{"compound": "isolated Ru adatom on a pseudomorphic Pd monolayer on Cu(100)", "method": "r2SCAN+rVV10", "remark": "the adatom is metastable, as it's lower once it enters or rearranges the surface; the adatom is partly embedded, or the surface buckles under it; the added element's arrangement is assumed", "adatom–Pd bond length (shortest) at the most stable site [Å]": 2.52, "height above the topmost atom of the clean surface at the most stable adsorption site [Å]": 1.65, "q_Bader at the most stable adsorption site [e]": 0.39, "absolute value of the Hirshfeld-projected spin moment on the adatom, most stable site [μ_B]": 2.94}
{"compound": "single tungsten adatom on a pseudomorphic palladium monolayer on tungsten (110)", "method": "r2SCAN+rVV10", "remark": "the added element's arrangement is assumed", "shortest distance to an Pd atom at the transition state of the lowest-barrier hop [Å]": 2.48, "vertical distance above the clean surface's outermost atom at the saddle of the minimum-barrier hop [Å]": 2.05, "Bader charge at the saddle point for the most favorable hop [e]": 0.38, "magnitude of the adatom's Hirshfeld spin moment at the transition state of the lowest-barrier hop [μ_B]": 3.39}
{"compound": "isolated Pd_ad on pseudomorphic Pd_2ML/Ru(0001)", "method": "r2SCAN+rVV10", "remark": "the added element's arrangement is assumed", "adatom–Pd bond length (shortest) at the most stable site [Å]": 2.58, "height above the topmost atom of the clean surface at the most stable adsorption site [Å]": 2.00, "q_Bader at the most stable adsorption site [e]": 0.06, "absolute value of the Hirshfeld-projected spin moment on the adatom, most stable site [μ_B]": 0.21, "hcp−fcc hollow-site energy difference [eV]": 0.036}
{"compound": "Cu adatom on Pd(110)", "method": "PBEsol", "adatom–Pd bond length (shortest) at the most stable site [Å]": 2.45, "height above the topmost atom of the clean surface at the most stable adsorption site [Å]": 1.05, "q_Bader at the most stable adsorption site [e]": 0.20, "absolute value of the Hirshfeld-projected spin moment on the adatom, most stable site [μ_B]": 0.00}
{"compound": "single Mo adatom on a (1×1) Pd bilayer on Mo(110)", "method": "r2SCAN+rVV10", "remark": "a lower site may have been missed; the added element's arrangement is assumed", "shortest distance to an Pd atom at the transition state of the lowest-barrier hop [Å]": 2.31, "vertical distance above the clean surface's outermost atom at the saddle of the minimum-barrier hop [Å]": 0.71, "Bader charge at the saddle point for the most favorable hop [e]": 0.94, "magnitude of the adatom's Hirshfeld spin moment at the transition state of the lowest-barrier hop [μ_B]": 1.42}